Within detailed balance with unit sticking on rev-vdW-DF2, the c-C5H6 adsorbate on the (0001) facet of Ru (remark: this method missed its lab check on binding energies) is found to have a base-10 logarithm of the desorption rate constant in s⁻¹ at 200 °C of -7.2, a base-10 logarithm of the desorption rate constant in s⁻¹ at 300 °C of -2.9 and a base-10 logarithm of the desorption rate constant in s⁻¹ at 400 °C of 0.1.
Within detailed balance with unit sticking on rev-vdW-DF2, SiI4 adsorbed on Si-terminated hexagonal MoSi2(10-11) (remark: this method missed its lab check on binding energies) is found to have a base-10 logarithm of the desorption rate constant in s⁻¹ at 200 °C of 9.8, a base-10 logarithm of the desorption rate constant in s⁻¹ at 300 °C of 11.0 and a base-10 logarithm of the desorption rate constant in s⁻¹ at 400 °C of 11.8.
MoBr4* on Mo(321) was studied in detailed balance with unit sticking on optB88-vdW//rev-vdW-DF2 (remark: the same calculation in rev-vdW-DF2 missed its lab check on binding energies), where its base-10 logarithm of the desorption rate constant in s⁻¹ at 200 °C equals -50.0, its base-10 logarithm of the desorption rate constant in s⁻¹ at 300 °C equals -38.2 and its base-10 logarithm of the desorption rate constant in s⁻¹ at 400 °C equals -29.9.
HF* on Ir(211) was studied in detailed balance with unit sticking on rev-vdW-DF2 (remark: this method missed its lab check on binding energies), where its base-10 logarithm of the desorption rate constant in s⁻¹ at 200 °C equals 11.3, its base-10 logarithm of the desorption rate constant in s⁻¹ at 300 °C equals 11.7 and its base-10 logarithm of the desorption rate constant in s⁻¹ at 400 °C equals 12.0.